According to r²SCAN, rhombohedral KCrN2H2 (space group R-3m) has an energy of formation of -0.24 eV/atom. According to r²SCAN, PbSb2O6-type SrSb2O6 has an energy of formation of -2.08 eV/atom. When Ca(N3)2 (Fddd) is measured, the formation enthalpy is 3.5 kcal/mol (298 K). According to r²SCAN, triclinic Ca(N3)2 (space group P-1) has an energy of formation of -0.14 eV/atom. According to GGA-PBE, tetragonal Rb2PdH4 (space group P42/mnm) has an energy of formation of -0.29 eV/atom. At the r²SCAN level, orthorhombic YMn2Al3 (space group Cmmm) shows an energy of formation of -0.36 eV/atom. At the r²SCAN level, triclinic LiCaAgC4 (space group P1) shows an energy of formation of 0.24 eV/atom. According to r²SCAN, triclinic Li3B2O4F (space group P-1) has an energy of formation of -2.66 eV/atom. At the GGA-PBE level, rhombohedral Cs2NaAu (space group R-3m) shows an energy of formation of -0.12 eV/atom. According to r2SCAN+rVV10, trigonal CuAsCl (space group P-3m1) has an energy of formation of -0.47 eV/atom. According to r2SCAN+rVV10, Cs2KYF6 (space group Fm-3m) has an energy of formation of -3.65 eV/atom. According to HSE06+D3, rhombohedral BiAsS3 (space group R3c) has an energy of formation of -0.22 eV/atom. According to r2SCAN+U, cubic Ra2NiRhO6 (space group Fm-3m) has an energy of formation of -1.80 eV/atom.